Calculated properties

BaNa2GeSSe3 [P1] was studied in HSE06, where its electron effective mass equals 0.46 m_0. Within mBJ, SrSnO3 [Imma] (-1% biaxial strain in the (100) plane) is found to have an electron effective mass of 0.37 m_0. Within GGA-PBEsol, perovskite lanthanum lutetium oxide is found to have an electron effective mass of 1.90 m_0. scheelite-type barium molybdate (+1.5% uniaxial strain parallel to [100]) was studied in HSE06 (remark: doubtful), where its electron effective mass equals 2.15 m_0.